Crystal; Space group; System; Functional; Remark; Anisotropic part (A∥ − A_iso)/2 of the ⁶³Cu hyperfine interaction [MHz]
zircon-type HfSiO₄; -; Cu at the Hf position, charge -2, spin 1/2, about C2v symmetry, nucleus: Cu with 4 O at 2.06 to 2.11 Å, part of the defect and with the most spin; PBEsol on HSE06 geometries; "transition-metal guests' couplings missed their lab check; the orbital term is left out, and may be large"; -252
ZnO; -; complex of Cu at the Zn position and Na at the Zn position, charge -1, spin 1/2, about Cs symmetry, nucleus: Cu with 4 O at 1.86 to 2.00 Å, part of the defect and with the most spin; PBEsol on HSE06 geometries; "transition-metal guests' couplings missed their lab check; the orbital term is left out, and may be large"; 171
MgO; -; Cu at the Mg position, charge 0, spin 1/2, about D4h symmetry, nucleus: Cu with 6 O at 2.03 to 2.16 Å, part of the defect and with the most spin; DD-PBE0 on HSE06 geometries; "transition-metal guests' couplings missed their lab check; the orbital term is left out, and may be large"; 316
alpha-quartz SiO₂; -; complex of S at the O position and a Cu interstitial defect, charge 0, spin 1/2, about C1 symmetry, nucleus: Cu with 2 O at 2.15 to 2.22 Å, 1 S at 2.22 Å and 1 Si at 2.26 Å, part of the defect and with the most spin; r2SCAN on HSE06 geometries; "transition-metal guests' couplings missed their lab check; this charge is never the stable one; the orbital term is left out, and may be large"; 68.9
monoclinic HfO₂; P2₁/c; complex of Sc at the Hf position and a Cu interstitial defect, charge +1, spin 1/2, about C1 symmetry, nucleus: Cu with 4 O at 1.90 to 1.93 Å, 1 Sc at 2.51 Å and 1 Hf at 2.59 Å, part of the defect and with the most spin; r2SCAN on HSE06 geometries; "transition-metal guests' couplings missed their lab check; the orbital term is left out, and may be large"; -228